[DFT-PBEsol] C3Ge4HfSi6 (space group Cm, #8): average distance from the Hf site to its 3 nearest neighbors = 2.713 Å